According to HSE06 on r2SCAN geometries (VASP), S on Si's site at the stacking fault (4,1) on (0001) in SiC (P63mc) (4H polytype, Zhdanov numbers counted towards the Si face, charge 0, relative to its cubic site in the bulk) (remark: not checked against measurements; a lower structure may be missing) has a segregation energy in a cubic-stacked layer 0.3 Å from the fault centre towards the cation face of -0.094 eV and a segregation energy E_seg (negative if favorable) in locally cubic stacking, 2.2 Å from the fault center on the anion-face side of -0.049 eV.
According to HSE06 on r2SCAN geometries (VASP), Ge-site Te substitution at the I3 (T2) fault lying in the (0001) plane of hexagonal Ge (P6_3/mmc, No. 194) (net charge 0, measured from its energy on the bulk site) (remark: not checked against measurements; the cell has little or no gap; the charge may not stay on the guest; a lower structure may be missing) has an E_site at d = 1.2 Å from the fault center (hexagonal layer) of 0.125 eV and a site energy at 2.1 Å from the fault center (cubic stacking) of -0.099 eV.